Relaxed structures from a DFT study of these cases:
- a 2-atom Ag cluster on β-Si3N4(10-10) with 4.5 NH2 and 4.5 NH per nm²
- a single Ag adatom on β-Si3N4(10-10) with 4.5 NH2 and 4.5 NH per nm²
- a 3-atom Ag cluster on β-Si3N4(10-10) with 4.5 NH2 and 4.5 NH per nm²
- a 4-atom Ag cluster on β-Si3N4(10-10) with 4.5 NH2 and 4.5 NH per nm²
- a 5-atom Ag cluster on β-Si3N4(10-10) with 4.5 NH2 and 4.5 NH per nm²
- a 6-atom Ag cluster on β-Si3N4(10-10) with 4.5 NH2 and 4.5 NH per nm²

They can include metastable forms and reference structures, such as a clean host or a free molecule. Learned potentials proposed many of the starting structures, and made any amorphous part.

A slab (Ag4H30N54Si36), relaxed in PBEsol with the first 48 atoms held:
124
Lattice="11.5584 0 0 -1.5723 11.451 0 0 0 27.6" pbc="T T F"
H 10.956 0.417 2
H 8.768 2.326 2
H 6.58 4.234 2
H 4.391 6.142 2
H 2.203 8.051 2
H 0.014 9.96 2
H 4.838 0.961 3.159
H 2.649 2.87 3.159
H 0.461 4.778 3.159
H 9.831 6.686 3.159
H 7.642 8.595 3.159
H 5.454 10.504 3.159
Si 10.872 0.317 3.477
Si 8.683 2.225 3.477
Si 6.495 4.134 3.477
Si 4.306 6.042 3.477
Si 2.118 7.951 3.477
Si -0.071 9.859 3.477
N 5.232 0.477 3.956
N 9.247 0.663 3.975
N 3.044 2.386 3.956
N 7.058 2.571 3.975
N 0.855 4.294 3.956
N 4.87 4.48 3.975
N 10.225 6.203 3.956
N 2.681 6.388 3.975
N 8.037 8.111 3.956
N 0.493 8.297 3.975
N 5.848 10.02 3.956
N 9.863 10.205 3.975
N 0.355 1.511 4.179
N 9.725 3.42 4.179
N 7.536 5.328 4.179
N 5.348 7.237 4.179
N 3.159 9.145 4.179
N 0.971 11.054 4.179
Si 1.998 1.186 4.629
Si -0.19 3.095 4.629
Si 9.18 5.004 4.629
Si 6.991 6.912 4.629
Si 4.803 8.82 4.629
Si 2.614 10.729 4.629
Si 6.138 1.516 4.997
Si 3.95 3.425 4.997
Si 1.761 5.333 4.997
Si -0.427 7.242 4.997
Si 8.943 9.15 4.997
Si 6.754 11.059 4.997
N 0.69 6.323 5.944
N 10.06 8.235 5.946
N 7.261 0.613 5.963
N 5.076 2.516 5.964
N 2.878 4.413 5.955
N 7.872 10.144 5.955
N 2.123 1.282 6.366
N -0.07 3.181 6.356
N 9.301 5.1 6.355
N 7.099 7.009 6.356
N 4.92 8.918 6.367
N 2.733 10.819 6.37
Si 3.257 0.381 7.331
Si 1.069 2.291 7.322
Si 10.444 4.2 7.307
Si 8.248 6.114 7.304
Si 6.056 8.016 7.325
Si 3.87 9.923 7.334
Si 7.401 0.759 7.698
Si 5.221 2.668 7.7
Si 3.02 4.568 7.683
Si 0.83 6.471 7.667
Si 10.202 8.381 7.668
Si 8.012 10.281 7.684
N 2.471 6.155 8.142
N 0.295 8.067 8.112
N 9.045 0.412 8.169
N 6.868 2.348 8.215
N 4.662 4.253 8.168
N 9.66 9.961 8.16
N 4.183 1.448 8.304
N 1.979 3.361 8.3
N -0.208 5.268 8.284
N 9.15 7.188 8.279
N 6.963 9.084 8.326
N 4.786 10.995 8.318
N 0.181 1.277 8.435
N 9.557 3.17 8.392
N 7.349 5.099 8.387
N 5.164 7.005 8.431
N 0.79 10.815 8.445
N 2.985 8.904 8.457
Si 10.087 1.6 8.873
Si 7.943 3.555 8.882
Si 5.722 5.421 8.883
Si 3.523 7.304 8.888
Si 1.333 9.222 8.871
Si -0.862 11.144 8.884
H 7.249 8.68 9.223
H 5.049 10.607 9.224
H 4.291 1.175 9.28
H 1.866 3.281 9.311
H -0.154 5.061 9.292
H 9.142 7.029 9.298
N 9.824 1.501 10.592
N 8.009 3.632 10.646
N 5.704 5.174 10.605
N 3.359 6.998 10.578
N 1.098 8.98 10.624
N -0.996 10.917 10.602
H 9.839 0.556 10.976
H 8.369 2.734 11.013
H 7.072 3.885 11.01
H 4.761 5.319 10.981
H 2.489 6.601 10.95
H 0.574 9.8 10.988
H 9.915 10.204 10.953
H 6.335 5.828 11.089
Ag -0.307 7.265 11.147
H 1.988 8.847 11.112
H 0.627 0.273 11.22
H 10.421 2.118 11.154
Ag 9.464 5.245 11.201
H 3.927 7.459 11.285
Ag 0.498 4.77 11.749
Ag 8.659 7.768 11.711

A slab (Ag4H30N54Si36), relaxed in rev-vdW-DF2 with the first 48 atoms held:
124
Lattice="11.5584 0 0 -1.5723 11.451 0 0 0 27.6" pbc="T T F"
H 10.956 0.417 2
H 8.768 2.326 2
H 6.58 4.234 2
H 4.391 6.142 2
H 2.203 8.051 2
H 0.014 9.96 2
H 4.838 0.961 3.159
H 2.649 2.87 3.159
H 0.461 4.778 3.159
H 9.831 6.686 3.159
H 7.642 8.595 3.159
H 5.454 10.504 3.159
Si 10.872 0.317 3.477
Si 8.683 2.225 3.477
Si 6.495 4.134 3.477
Si 4.306 6.042 3.477
Si 2.118 7.951 3.477
Si -0.071 9.859 3.477
N 5.232 0.477 3.956
N 9.247 0.663 3.975
N 3.044 2.386 3.956
N 7.058 2.571 3.975
N 0.855 4.294 3.956
N 4.87 4.48 3.975
N 10.225 6.203 3.956
N 2.681 6.388 3.975
N 8.037 8.111 3.956
N 0.493 8.297 3.975
N 5.848 10.02 3.956
N 9.863 10.205 3.975
N 0.355 1.511 4.179
N 9.725 3.42 4.179
N 7.536 5.328 4.179
N 5.348 7.237 4.179
N 3.159 9.145 4.179
N 0.971 11.054 4.179
Si 1.998 1.186 4.629
Si -0.19 3.095 4.629
Si 9.18 5.004 4.629
Si 6.991 6.912 4.629
Si 4.803 8.82 4.629
Si 2.614 10.729 4.629
Si 6.138 1.516 4.997
Si 3.95 3.425 4.997
Si 1.761 5.333 4.997
Si -0.427 7.242 4.997
Si 8.943 9.15 4.997
Si 6.754 11.059 4.997
N 0.69 6.324 5.949
N 7.259 0.609 5.966
N 5.076 2.514 5.966
N 2.878 4.413 5.958
N 10.063 8.236 5.95
N 7.872 10.143 5.958
N 2.115 1.282 6.37
N -0.08 3.18 6.361
N 9.292 5.098 6.362
N 7.092 7.005 6.362
N 4.913 8.916 6.371
N 2.726 10.819 6.373
Si 3.254 0.385 7.338
Si 1.065 2.295 7.331
Si 10.439 4.201 7.318
Si 8.244 6.115 7.316
Si 6.052 8.017 7.333
Si 3.867 9.925 7.34
Si 7.405 0.764 7.703
Si 5.224 2.674 7.704
Si 3.021 4.573 7.689
Si 0.834 6.478 7.675
Si 10.207 8.389 7.677
Si 8.018 10.288 7.689
N 0.302 8.075 8.131
N 9.053 0.422 8.168
N 6.873 2.354 8.215
N 4.667 4.26 8.168
N 2.477 6.162 8.151
N 9.667 9.97 8.169
N 4.18 1.456 8.308
N 1.979 3.366 8.309
N -0.204 5.271 8.288
N 9.158 7.189 8.284
N 6.971 9.085 8.322
N 4.788 11.001 8.316
N 9.559 3.183 8.427
N 7.352 5.11 8.422
N 0.182 1.287 8.454
N 5.168 7.014 8.455
N 2.987 8.913 8.474
N 0.791 10.825 8.462
Si 10.088 1.605 8.893
Si 7.938 3.557 8.907
Si 5.718 5.426 8.903
Si 3.525 7.313 8.906
Si 1.337 9.235 8.894
Si -0.861 11.154 8.904
H 4.168 1.286 9.311
H 1.795 3.349 9.313
H -0.196 5.099 9.301
H 9.083 7.086 9.304
H 7.152 8.76 9.274
H 4.912 10.719 9.286
N 9.809 1.467 10.608
N 5.66 5.147 10.623
N 3.354 7.013 10.597
N -1.006 10.929 10.621
N 7.978 3.601 10.677
N 1.117 8.998 10.654
H 9.808 0.516 10.976
H 8.332 2.708 11.043
H 7.045 3.837 11.045
H 4.709 5.232 10.988
H 2.506 6.589 10.98
H 0.616 9.813 11.04
H 9.905 10.222 10.981
H 6.255 5.799 11.15
H 2.005 8.85 11.137
H 0.639 0.276 11.247
H 10.404 2.056 11.2
Ag -0.325 7.273 11.223
Ag 9.434 5.239 11.279
H 3.944 7.441 11.306
Ag 0.508 4.732 11.784
Ag 8.599 7.796 11.765

A slab (Ag4H30N54Si36), relaxed in PBEsol with the first 48 atoms held:
124
Lattice="11.5584 0 0 -1.5723 11.451 0 0 0 27.6" pbc="T T F"
H 10.956 0.417 2
H 8.768 2.326 2
H 6.58 4.234 2
H 4.391 6.142 2
H 2.203 8.051 2
H 0.014 9.96 2
H 4.838 0.961 3.159
H 2.649 2.87 3.159
H 0.461 4.778 3.159
H 9.831 6.686 3.159
H 7.642 8.595 3.159
H 5.454 10.504 3.159
Si 10.872 0.317 3.477
Si 8.683 2.225 3.477
Si 6.495 4.134 3.477
Si 4.306 6.042 3.477
Si 2.118 7.951 3.477
Si -0.071 9.859 3.477
N 5.232 0.477 3.956
N 9.247 0.663 3.975
N 3.044 2.386 3.956
N 7.058 2.571 3.975
N 0.855 4.294 3.956
N 4.87 4.48 3.975
N 10.225 6.203 3.956
N 2.681 6.388 3.975
N 8.037 8.111 3.956
N 0.493 8.297 3.975
N 5.848 10.02 3.956
N 9.863 10.205 3.975
N 0.355 1.511 4.179
N 9.725 3.42 4.179
N 7.536 5.328 4.179
N 5.348 7.237 4.179
N 3.159 9.145 4.179
N 0.971 11.054 4.179
Si 1.998 1.186 4.629
Si -0.19 3.095 4.629
Si 9.18 5.004 4.629
Si 6.991 6.912 4.629
Si 4.803 8.82 4.629
Si 2.614 10.729 4.629
Si 6.138 1.516 4.997
Si 3.95 3.425 4.997
Si 1.761 5.333 4.997
Si -0.427 7.242 4.997
Si 8.943 9.15 4.997
Si 6.754 11.059 4.997
N 2.884 4.425 5.94
N 0.686 6.318 5.943
N 10.059 8.233 5.946
N 7.261 0.613 5.966
N 5.076 2.514 5.955
N 7.872 10.148 5.957
N 2.125 1.274 6.371
N -0.058 3.197 6.363
N 9.287 5.09 6.356
N 7.093 7.002 6.358
N 4.914 8.906 6.37
N 2.732 10.807 6.371
Si 3.24 0.347 7.325
Si 1.048 2.274 7.323
Si 10.426 4.191 7.315
Si 8.231 6.098 7.31
Si 6.045 8 7.33
Si 3.858 9.901 7.339
Si 7.396 0.745 7.706
Si 5.229 2.656 7.681
Si 3.012 4.558 7.665
Si 0.823 6.457 7.667
Si 10.193 8.36 7.675
Si 8.005 10.275 7.693
N 4.648 4.227 8.133
N 2.466 6.132 8.126
N 0.289 8.044 8.118
N 9.031 0.4 8.198
N 6.852 2.329 8.219
N 9.648 9.936 8.159
N 4.153 1.446 8.326
N 2.081 3.252 8.346
N -0.175 5.22 8.285
N 9.141 7.164 8.287
N 6.942 9.078 8.33
N 4.751 10.995 8.333
N 0.149 1.244 8.388
N 9.526 3.162 8.377
N 7.317 5.086 8.387
N 5.152 6.986 8.439
N 2.963 8.881 8.445
N 0.771 10.797 8.438
H 2.824 2.559 8.642
Si 10.077 1.605 8.897
Si 7.923 3.549 8.9
Si 5.688 5.393 8.877
Si 3.503 7.29 8.891
Si 1.307 9.212 8.889
Si -0.889 11.129 8.887
H 4.544 0.976 9.147
H 7.265 8.652 9.201
H 5.095 10.551 9.188
H -0.242 5.123 9.311
H 9.254 6.917 9.29
Ag 1.578 3.684 10.53
N 9.883 1.595 10.619
N 5.563 5.057 10.571
N 3.229 7.085 10.589
N 1.07 8.977 10.628
N -1.161 10.999 10.583
N 7.979 3.633 10.651
H 4.636 4.783 10.908
H 2.725 6.234 10.886
H 10.14 0.681 11.008
H 8.427 2.777 11.034
H 7.033 3.818 11.023
H 1.865 8.392 10.966
H -1.246 10.066 10.998
H 10.51 2.293 11.057
H 0.855 0.216 11.217
Ag 9.249 5.444 11.205
H 5.996 5.717 11.221
H 3.974 7.31 11.247
Ag -0.643 7.478 11.192
H 1.024 9.854 11.153
Ag 0.191 5.078 12.139

A slab (Ag4H30N54Si36), relaxed in rev-vdW-DF2 with the first 48 atoms held:
124
Lattice="11.5584 0 0 -1.5723 11.451 0 0 0 27.6" pbc="T T F"
H 10.956 0.417 2
H 8.768 2.326 2
H 6.58 4.234 2
H 4.391 6.142 2
H 2.203 8.051 2
H 0.014 9.96 2
H 4.838 0.961 3.159
H 2.649 2.87 3.159
H 0.461 4.778 3.159
H 9.831 6.686 3.159
H 7.642 8.595 3.159
H 5.454 10.504 3.159
Si 10.872 0.317 3.477
Si 8.683 2.225 3.477
Si 6.495 4.134 3.477
Si 4.306 6.042 3.477
Si 2.118 7.951 3.477
Si -0.071 9.859 3.477
N 5.232 0.477 3.956
N 9.247 0.663 3.975
N 3.044 2.386 3.956
N 7.058 2.571 3.975
N 0.855 4.294 3.956
N 4.87 4.48 3.975
N 10.225 6.203 3.956
N 2.681 6.388 3.975
N 8.037 8.111 3.956
N 0.493 8.297 3.975
N 5.848 10.02 3.956
N 9.863 10.205 3.975
N 0.355 1.511 4.179
N 9.725 3.42 4.179
N 7.536 5.328 4.179
N 5.348 7.237 4.179
N 3.159 9.145 4.179
N 0.971 11.054 4.179
Si 1.998 1.186 4.629
Si -0.19 3.095 4.629
Si 9.18 5.004 4.629
Si 6.991 6.912 4.629
Si 4.803 8.82 4.629
Si 2.614 10.729 4.629
Si 6.138 1.516 4.997
Si 3.95 3.425 4.997
Si 1.761 5.333 4.997
Si -0.427 7.242 4.997
Si 8.943 9.15 4.997
Si 6.754 11.059 4.997
N 2.881 4.423 5.943
N 0.684 6.317 5.949
N 7.257 0.609 5.969
N 5.072 2.509 5.96
N 10.059 8.23 5.951
N 7.869 10.142 5.96
N 2.119 1.273 6.375
N -0.064 3.198 6.369
N 9.28 5.087 6.362
N 7.089 6.998 6.363
N 4.91 8.904 6.373
N 2.726 10.806 6.374
Si 3.239 0.35 7.332
Si 1.044 2.276 7.33
Si 10.423 4.194 7.326
Si 8.229 6.098 7.322
Si 6.043 7.999 7.337
Si 3.856 9.901 7.344
Si 7.401 0.75 7.711
Si 5.229 2.658 7.69
Si 3.015 4.566 7.67
Si 0.824 6.465 7.677
Si 10.198 8.365 7.682
Si 8.009 10.279 7.697
N 4.651 4.234 8.139
N 2.469 6.141 8.134
N 0.294 8.052 8.138
N 9.038 0.407 8.195
N 6.856 2.335 8.225
N 9.655 9.944 8.162
N 4.154 1.447 8.333
N -0.179 5.229 8.296
N 9.151 7.162 8.294
N 6.95 9.079 8.327
N 4.755 10.998 8.329
N 0.155 1.254 8.414
N 9.531 3.17 8.407
N 2.061 3.274 8.353
N 7.322 5.095 8.419
N 5.156 6.995 8.461
N 2.969 8.892 8.468
N 0.774 10.807 8.457
H 2.778 2.594 8.697
Si 10.077 1.607 8.912
Si 7.921 3.55 8.924
Si 5.687 5.399 8.896
Si 3.504 7.297 8.909
Si 1.313 9.224 8.911
Si -0.886 11.134 8.903
H 4.487 1.014 9.195
H 5.003 10.627 9.246
H -0.265 5.143 9.317
H 9.225 6.944 9.301
H 7.183 8.722 9.254
N 9.859 1.557 10.634
Ag 1.576 3.638 10.636
N 5.537 5.061 10.591
N 3.228 7.084 10.606
N -1.164 10.99 10.598
N 7.957 3.615 10.682
N 1.086 9.018 10.658
H 4.609 4.788 10.919
H 2.731 6.237 10.91
H 10.076 0.631 11.012
H 1.868 8.443 11.02
H -1.271 10.063 11.015
H 10.474 2.23 11.114
H 8.389 2.762 11.069
H 7.014 3.785 11.055
H 0.832 0.204 11.246
H 1.029 9.902 11.169
Ag 9.219 5.454 11.317
H 5.961 5.716 11.251
H 3.959 7.326 11.273
Ag -0.657 7.501 11.297
Ag 0.205 5.076 12.271

A slab (Ag5H30N54Si36, net moment 1 μB), relaxed in r2SCAN+rVV10 with the first 48 atoms held:
125
Lattice="11.5584 0 0 -1.5723 11.451 0 0 0 27.6" pbc="T T F"
H 10.956 0.417 2
H 8.768 2.326 2
H 6.58 4.234 2
H 4.391 6.142 2
H 2.203 8.051 2
H 0.014 9.96 2
H 4.838 0.961 3.159
H 2.649 2.87 3.159
H 0.461 4.778 3.159
H 9.831 6.686 3.159
H 7.642 8.595 3.159
H 5.454 10.504 3.159
Si 10.872 0.317 3.477
Si 8.683 2.225 3.477
Si 6.495 4.134 3.477
Si 4.306 6.042 3.477
Si 2.118 7.951 3.477
Si -0.071 9.859 3.477
N 5.232 0.477 3.956
N 9.247 0.663 3.975
N 3.044 2.386 3.956
N 7.058 2.571 3.975
N 0.855 4.294 3.956
N 4.87 4.48 3.975
N 10.225 6.203 3.956
N 2.681 6.388 3.975
N 8.037 8.111 3.956
N 0.493 8.297 3.975
N 5.848 10.02 3.956
N 9.863 10.205 3.975
N 0.355 1.511 4.179
N 9.725 3.42 4.179
N 7.536 5.328 4.179
N 5.348 7.237 4.179
N 3.159 9.145 4.179
N 0.971 11.054 4.179
Si 1.998 1.186 4.629
Si -0.19 3.095 4.629
Si 9.18 5.004 4.629
Si 6.991 6.912 4.629
Si 4.803 8.82 4.629
Si 2.614 10.729 4.629
Si 6.138 1.516 4.997
Si 3.95 3.425 4.997
Si 1.761 5.333 4.997
Si -0.427 7.242 4.997
Si 8.943 9.15 4.997
Si 6.754 11.059 4.997
N 7.255 0.599 5.941
N 5.068 2.509 5.941
N 2.879 4.416 5.946
N 7.87 10.14 5.95
N 0.69 6.332 5.956
N 10.067 8.239 5.957
N 2.099 1.274 6.35
N -0.086 3.182 6.357
N 9.29 5.09 6.363
N 7.108 7.002 6.361
N 4.916 8.902 6.351
N 2.728 10.819 6.353
Si 3.242 0.377 7.295
Si 1.048 2.276 7.308
Si 10.425 4.185 7.318
Si 8.24 6.099 7.319
Si 6.049 8.005 7.312
Si 3.865 9.911 7.298
Si 7.387 0.739 7.66
Si 5.199 2.65 7.66
Si 3.008 4.546 7.671
Si 0.823 6.469 7.686
Si 10.202 8.384 7.688
Si 8.003 10.284 7.675
N 9.022 0.415 8.144
N 6.846 2.329 8.12
N 4.654 4.226 8.149
N 2.465 6.125 8.148
N 0.289 8.058 8.196
N 9.643 9.964 8.158
N 4.155 1.449 8.255
N 1.964 3.344 8.275
N -0.222 5.259 8.296
N 9.162 7.168 8.286
N 6.961 9.077 8.281
N 4.778 10.982 8.262
N 0.158 1.263 8.401
N 9.534 3.16 8.416
N 7.342 5.078 8.417
N 5.157 6.988 8.407
N 2.98 8.881 8.38
N 0.773 10.811 8.374
Si 7.896 3.494 8.846
Si 3.508 7.305 8.849
Si 10.082 1.572 8.863
Si 5.694 5.407 8.858
Si 1.36 9.261 8.855
Si -0.856 11.136 8.859
H -0.035 4.936 9.237
H 4.076 1.348 9.263
H 2.039 3.115 9.263
H 9.26 6.913 9.258
H 6.882 8.973 9.284
H 4.842 10.763 9.252
N 9.96 1.303 10.553
N 7.712 3.266 10.596
N 5.577 5.17 10.571
N 3.242 7.151 10.551
N 1.428 9.319 10.612
N -0.884 10.885 10.573
H 4.772 4.655 10.911
H 3.061 6.218 10.902
H 9.736 10.954 10.948
H 9.118 0.938 10.978
H 7.151 4.034 10.975
H 1.797 8.444 10.984
H 0.517 9.56 11.003
H 1.259 0.11 11.077
Ag 6.294 1.516 11.075
H 8.595 3.178 11.083
Ag 2.914 10.943 11.132
H 10.582 1.742 11.217
H 5.741 5.97 11.166
H 3.871 7.641 11.177
Ag 3.683 2.037 11.691
Ag 1.732 3.761 11.711
Ag 5.489 10.478 11.793

A slab (Ag5H30N54Si36, net moment 1 μB), relaxed in r2SCAN+rVV10 with the first 48 atoms held:
125
Lattice="11.5584 0 0 -1.5723 11.451 0 0 0 27.6" pbc="T T F"
H 10.956 0.417 2
H 8.768 2.326 2
H 6.58 4.234 2
H 4.391 6.142 2
H 2.203 8.051 2
H 0.014 9.96 2
H 4.838 0.961 3.159
H 2.649 2.87 3.159
H 0.461 4.778 3.159
H 9.831 6.686 3.159
H 7.642 8.595 3.159
H 5.454 10.504 3.159
Si 10.872 0.317 3.477
Si 8.683 2.225 3.477
Si 6.495 4.134 3.477
Si 4.306 6.042 3.477
Si 2.118 7.951 3.477
Si -0.071 9.859 3.477
N 5.232 0.477 3.956
N 9.247 0.663 3.975
N 3.044 2.386 3.956
N 7.058 2.571 3.975
N 0.855 4.294 3.956
N 4.87 4.48 3.975
N 10.225 6.203 3.956
N 2.681 6.388 3.975
N 8.037 8.111 3.956
N 0.493 8.297 3.975
N 5.848 10.02 3.956
N 9.863 10.205 3.975
N 0.355 1.511 4.179
N 9.725 3.42 4.179
N 7.536 5.328 4.179
N 5.348 7.237 4.179
N 3.159 9.145 4.179
N 0.971 11.054 4.179
Si 1.998 1.186 4.629
Si -0.19 3.095 4.629
Si 9.18 5.004 4.629
Si 6.991 6.912 4.629
Si 4.803 8.82 4.629
Si 2.614 10.729 4.629
Si 6.138 1.516 4.997
Si 3.95 3.425 4.997
Si 1.761 5.333 4.997
Si -0.427 7.242 4.997
Si 8.943 9.15 4.997
Si 6.754 11.059 4.997
N 7.257 0.599 5.942
N 5.067 2.508 5.941
N 2.879 4.415 5.946
N 0.69 6.332 5.956
N 10.067 8.239 5.956
N 7.87 10.141 5.95
N 2.099 1.274 6.349
N -0.086 3.183 6.357
N 9.289 5.091 6.362
N 7.107 7.003 6.361
N 4.914 8.902 6.351
N 2.726 10.82 6.353
Si 3.241 0.378 7.296
Si 1.049 2.278 7.306
Si 10.422 4.185 7.317
Si 8.237 6.097 7.319
Si 6.047 8.004 7.312
Si 3.864 9.912 7.298
Si 7.389 0.74 7.662
Si 5.2 2.65 7.66
Si 3.009 4.546 7.671
Si 0.823 6.468 7.687
Si 10.201 8.38 7.687
Si 8 10.283 7.675
N 6.848 2.329 8.115
N 4.655 4.225 8.149
N 2.465 6.125 8.148
N 9.023 0.413 8.157
N 0.288 8.057 8.196
N 9.64 9.96 8.154
N 4.155 1.449 8.255
N 1.965 3.344 8.275
N -0.224 5.259 8.295
N 9.161 7.166 8.287
N 6.959 9.076 8.281
N 4.779 10.981 8.262
N 0.159 1.263 8.399
N 9.531 3.16 8.409
N 7.34 5.079 8.417
N 5.155 6.988 8.408
N 2.978 8.883 8.379
N 0.769 10.814 8.377
Si 10.083 1.579 8.867
Si 7.892 3.495 8.85
Si 5.692 5.407 8.862
Si 3.507 7.307 8.85
Si 1.359 9.262 8.856
Si -0.863 11.135 8.851
H -0.048 4.941 9.239
H 4.068 1.356 9.264
H 2.033 3.119 9.264
H 9.269 6.901 9.255
H 6.868 8.979 9.283
H 4.84 10.766 9.252
N 9.936 1.408 10.57
N 7.708 3.264 10.595
N 5.57 5.179 10.572
N 3.235 7.159 10.552
N 1.424 9.326 10.612
N -0.921 10.868 10.563
H 4.792 4.627 10.915
H 3.079 6.223 10.906
H 9.703 10.759 10.933
H 9.289 0.75 10.983
H 7.216 4.055 11.011
H 1.777 8.449 10.992
H 0.515 9.586 10.996
H 1.13 0.125 11.115
Ag 6.284 1.53 11.069
H 8.589 3.055 11.052
Ag 2.918 10.944 11.128
H 10.697 1.649 11.187
H 5.707 5.983 11.169
H 3.855 7.664 11.174
Ag 3.672 2.024 11.699
Ag 1.677 3.695 11.719
Ag 5.496 10.495 11.794

A slab (Ag5H30N54Si36, net moment 1 μB), relaxed in r2SCAN+rVV10 with the first 48 atoms held:
125
Lattice="11.5584 0 0 -1.5723 11.451 0 0 0 27.6" pbc="T T F"
H 10.956 0.417 2
H 8.768 2.326 2
H 6.58 4.234 2
H 4.391 6.142 2
H 2.203 8.051 2
H 0.014 9.96 2
H 4.838 0.961 3.159
H 2.649 2.87 3.159
H 0.461 4.778 3.159
H 9.831 6.686 3.159
H 7.642 8.595 3.159
H 5.454 10.504 3.159
Si 10.872 0.317 3.477
Si 8.683 2.225 3.477
Si 6.495 4.134 3.477
Si 4.306 6.042 3.477
Si 2.118 7.951 3.477
Si -0.071 9.859 3.477
N 5.232 0.477 3.956
N 9.247 0.663 3.975
N 3.044 2.386 3.956
N 7.058 2.571 3.975
N 0.855 4.294 3.956
N 4.87 4.48 3.975
N 10.225 6.203 3.956
N 2.681 6.388 3.975
N 8.037 8.111 3.956
N 0.493 8.297 3.975
N 5.848 10.02 3.956
N 9.863 10.205 3.975
N 0.355 1.511 4.179
N 9.725 3.42 4.179
N 7.536 5.328 4.179
N 5.348 7.237 4.179
N 3.159 9.145 4.179
N 0.971 11.054 4.179
Si 1.998 1.186 4.629
Si -0.19 3.095 4.629
Si 9.18 5.004 4.629
Si 6.991 6.912 4.629
Si 4.803 8.82 4.629
Si 2.614 10.729 4.629
Si 6.138 1.516 4.997
Si 3.95 3.425 4.997
Si 1.761 5.333 4.997
Si -0.427 7.242 4.997
Si 8.943 9.15 4.997
Si 6.754 11.059 4.997
N 2.881 4.423 5.935
N 0.685 6.315 5.938
N 10.06 8.231 5.939
N 7.87 10.14 5.95
N 7.254 0.606 5.957
N 5.071 2.509 5.952
N 7.079 6.994 6.349
N 2.118 1.275 6.365
N -0.064 3.203 6.36
N 9.279 5.088 6.352
N 4.902 8.903 6.36
N 2.724 10.808 6.363
Si 3.229 0.34 7.312
Si 1.033 2.265 7.305
Si 10.413 4.186 7.306
Si 8.215 6.09 7.296
Si 6.03 7.989 7.314
Si 3.844 9.891 7.323
Si 7.382 0.732 7.692
Si 5.215 2.645 7.676
Si 3.007 4.558 7.654
Si 0.811 6.455 7.658
Si 10.182 8.356 7.664
Si 7.991 10.257 7.682
N 4.634 4.215 8.131
N 2.448 6.121 8.126
N 0.273 8.034 8.114
N 9.017 0.385 8.164
N 6.84 2.317 8.205
N 9.634 9.927 8.16
N 4.138 1.439 8.305
N 2.047 3.265 8.322
N -0.191 5.22 8.268
N 9.144 7.146 8.253
N 6.937 9.06 8.29
N 4.74 10.985 8.302
N 0.135 1.238 8.365
N 9.518 3.15 8.365
N 7.305 5.074 8.366
N 5.131 6.971 8.397
N 2.946 8.869 8.412
N 0.753 10.782 8.398
H 2.759 2.591 8.661
Si 10.059 1.581 8.854
Si 7.908 3.536 8.87
Si 5.678 5.391 8.854
Si 3.494 7.285 8.865
Si 1.301 9.205 8.865
Si -0.893 11.122 8.864
H 4.457 1.018 9.169
H 4.978 10.626 9.218
H -0.381 5.231 9.269
H 8.971 7.138 9.259
H 7.067 8.793 9.266
Ag 1.397 3.701 10.463
N 5.569 5.085 10.546
N 9.823 1.491 10.56
N 7.972 3.62 10.617
N 3.276 7.103 10.56
N 1.086 9.001 10.6
N -1.015 10.972 10.566
H 4.648 4.86 10.9
H 2.74 6.313 10.906
H 9.776 0.56 10.951
H 8.396 2.777 11.005
H 7.048 3.807 11.005
H 1.914 8.588 11.026
H 9.911 10.293 10.973
H 10.457 2.059 11.118
H 0.783 9.855 11.057
H 0.678 0.332 11.155
Ag 9.23 5.44 11.215
H 6.016 5.764 11.156
H 4.033 7.332 11.188
Ag -0.598 7.489 11.168
Ag 8.287 7.984 11.553
Ag 0.162 5.089 12.229
